formula & functional & minimum adsorbate–surface W–Si distance [Å] & shortest W_ads–W_surf distance [Å] & minimum adsorbate–surface C–Si distance [Å] & longest carbon-carbon bond length in the adsorbate [Å] & intramolecular W–N bond length of the adsorbed species [Å] & intramolecular C–N bond length of the adsorbed species [Å] \\
\hline
W(CH3C(CH2)(CH3)N) adsorbed on Si-terminated tetragonal WSi2(112) & rev-vdW-DF2 & 2.48 & 3.12 & 1.93 & 1.57 & 1.79 & 1.44 \\